First-principles data

formula, space group, method, bulk modulus B [GPa]
KBeAs, P6̄m2, vdW-DF2, 38